ordered Zr0.75Ti0.25N [Pmmm], -1.6% biaxial strain in the (010) plane by PBE => density of states within about 0.2 eV of the Fermi level 0.372 states/eV per atom, energy relative to the unstrained cell 11.70 meV/atom, mean in-plane stress, positive in tension -10.30 GPa
ordered Cd0.2Zn0.8S [R3m], +2% uniaxial strain along [0001] by LDA => electron effective mass 0.16 electron masses